Computed values

| compound | symmetry | case | functional | remark | result |
|---|---|---|---|---|---|
| ordered Ga₀.₂₅Al₀.₇₅P | P4̄3m | B substituting for P (B_P), an ordered alloy | r²SCAN with HSE06 band edges | - | lowest stable charge state -2 e |
| CoSi₂ | Fm3̄m | random distribution of Sn on the Si sublattice, 2.9 per 100 lattice sites, or 4% of the Si sites | DFT (PBEsol) | - | minimum interatomic distance r_min for Sn-Sn pairs 2.80 Å; shortest Sn–Co distance 2.42 Å; shortest Sn–Si distance 2.70 Å; minimum interatomic distance r_min for Co-Co pairs 3.52 Å; shortest Co–Si distance 2.22 Å; minimum interatomic distance r_min for Si-Si pairs 2.54 Å |
| clean Rh(111) single-crystal surface | - | ordered monolayer of the amine C18H39N (R-NH2 → RNH2*, R = octadecyl), 4.6 molecules per nm², 2 per cell | rev-vdW-DF2 | this kind of calculation missed its lab check; such changes were mostly too negative | coating-induced work function change -3.14 eV |
| the reactant complex of the gas-phase ligand exchange GeCl2(CH3)2 + Al(CH3)3 → GeCl(CH3)3 + Al(CH3)2Cl | - | singlet | PBE0-D3(BJ)//ωB97X-D3(BJ) | not checked against measurements | ΔH_298 with respect to the isolated reactants -37.7 kJ/mol |
| β-Si₃N₄(0001) (NH₂: 6.0 nm⁻², NH: 6.0 nm⁻²) | - | band of the Si-N stretch of NH2 bonded to Si (2 modes per cell) at the reacting site after the step N-H* + SiPh(OMe)3 → N-SiPh(OMe)2* + MeOH, 1.5 nm² cell | DFT (PBEsol) | not checked against measurements; the product may have lower forms; rough, from few k-points | absolute IR intensity A per cell (E ∥ surface, both directions summed) 220 km/mol |
| polar orthorhombic (Pca21) HfO2 with Sc on 6.25% of the cation sites and Mo on 3.12% of the cation sites | - | stress-free, one quasi-random Hf29Sc2MoO64 cell, uniform polarization reversal through the tetragonal structure | r2SCAN meta-GGA | the same calculation in r2SCAN+rVV10 missed its lab check; real films switch at far lower fields | forward intrinsic coercive field (maximum-slope estimate from the switching path) 14.7 MV/cm; E_c (intrinsic, max. path slope, backward) 16.3 MV/cm |
| gas-phase formation of Hf(NH₂)₂Cl₂ and HCl from Hf(NH₂)Cl₃ and NH₃ by protonolysis | - | - | ωB97X-D3(BJ) | - | interatomic distance R(Hf-N) of the newly created bond in the first product 2.02 Å; Mayer bond order (MBO) of the newly formed Hf–N bond in the first product 1.17; Hirshfeld stockholder charge on the first product's hafnium atom 0.73 e; length of the newly formed H–Cl bond in the second product 1.28 Å; Mayer bond index for the H-Cl bond formed in the second product 0.99 |
| iPr-dad adsorbed on Al-terminated NiAl(100) | - | iPr-dad: 1,4-diisopropyl-1,4-diazabutadiene | optB88-vdW//rev-vdW-DF2 | the same calculation in rev-vdW-DF2 missed its lab check | ΔE_ads (negative for stable adsorption) -4.34 eV; formation energy w.r.t. CH₄(g) + NH₃(g) + H₂(g) 3.85 eV |
| zinc blende GaP | - | N–vacancy complex (N_P–Va_Ga), charge -3, C3v symmetry, local vibrational mode: the 2nd highest of 2, in a phonon gap | r2SCAN meta-GGA | - | kinetic energy distribution (KED) fraction for the N atom in the defect 0.29; squared amplitude of the normalized mass-weighted eigenvector on a Ga atom 1.92 Å from the defect N, largest of 3 such values 0.07; squared amplitude of the normalized mass-weighted eigenvector on a Ga atom 1.92 Å from the defect N, 2nd largest of 3 such values 0.07; 3rd largest fractional contribution to the mode kinetic energy among the 3 Ga neighbors 1.92 Å away from the N of the defect 0.07; displacement angle θ relative to ⟨111⟩ (defect N) 0 ° |
| diffusion of the Ti self-interstitial along the Σ5 (210)[001] symmetric tilt grain boundary in rock-salt TiN | - | - | DFT (PBEsol) | not checked against measurements | energy barrier to migration along [001] 0.39 eV; energy barrier to migration along [12̄0] 3.08 eV; lowest-direction migration energy relative to bulk 0.30 eV; migration barrier in the easiest direction minus the bulk's, plus the segregation energy -8.20 eV |
| one Cs atom on free-standing monolayer 1H-MoTe2 with one Mo vacancy | - | where it lands, in a periodic sheet of 62 atoms | HSE06+rVV10 on r²SCAN+rVV10 geometries | - | HOMO level, with the atom-side vacuum level as zero -3.98 eV; energy of the lowest unoccupied state referenced to the atom-side vacuum level -3.10 eV |
| β-phase Ga₂O₃(010), clean and reconstructed | - | recoil ejection of Ga from the surface, kick 25° from the outward normal at a random open azimuth to the Ga atom, which has 4 Ga-O bonds to the surface and lies 0.29 Å below the highest atom, 1.37 nm² cell at 0 K | r2SCAN meta-GGA | not checked against measurements | vertical dissociation energy for removing a neutral gallium atom at fixed geometry 11.19 eV |
| ZrO₂ in non-crystalline form | - | reaction Zr-O + H2S → Zr-SH + H-O of one molecule with one Zr-O bond, at one 2.23 Å bond picked for a low transition state, with the attacked Zr bonded to 6 O, and the leaving O to 4 Zr at angles of 96°, 100° and 121° to the bond | rev-vdW-DF2 on r²SCAN+rVV10 geometries | the same calculation in r2SCAN+rVV10 missed its lab check on reaction energies; a learned potential made the glass; other bonds change too; the search is unsure in glasses with a metal; the attacked bond doesn't fully break | overall reaction energy from the free gas molecule and guest-free glass to the product (negative if downhill) 0.49 eV |
| reaction Ir(MeCp)(cod)* + O* → Ir(cyclo[CCH2CH2CHCHCH2CH2CH])(MeCp)* + OH* on Ir(100) | - | cod: 1,5-cyclooctadiene | harmonic transition-state theory on RPBE//rev-vdW-DF2 | an adsorbate's ring lies on the surface, and has nearly left its metal; a lower path, on which other bonds change too, may exist | lg(k_rev/s⁻¹) at 300 °C, site-normalised, unit coverages -10.6 |
| aqueous cleavage of the Si-O bond of Si(OH)3-OGe(OH)3 (a cluster model of SiGe's oxide) by F⁻ with NH4⁺ | - | 3 further explicit waters, etchant at 1 mol/L, its parts already together, associative path | B3LYP-D4/C-PCM | this method missed its lab check | Gibbs free energy rise ΔG (25 °C, between the two barrier-defining points of ωB97M-V) 42.4 kJ/mol |
| galena (PbS) | Fm-3m | interstitial Na, with the pure elements as reservoirs | rev-vdW-DF2 with HSE06 band edges | a lower state may be missing; not checked against measurements | defect formation energy with E_F halfway between the VBM and CBM 0.16 eV; energetically most favorable charge state, Fermi level halfway between VBM and CBM 1 e |